Calculated properties

- AlCu (space group No. 12), aluminum self-interstitial, interstitial void site, not a split interstitial, lowest-energy configuration found, cell setting with β = 125°: r²SCAN + dilute-defect thermodynamics with r²SCAN vibrations (remark: not checked against measurements) base-10 logarithm of the equilibrium number of defects per lattice site at 400 °C in the stoichiometric compound -11.0, log10 of the equilibrium defect concentration per lattice site at 400 °C with 0.2 at.% excess Al -10.5, log10 of the equilibrium defect concentration per lattice site at 400 °C with 0.2 at.% excess Cu -11.6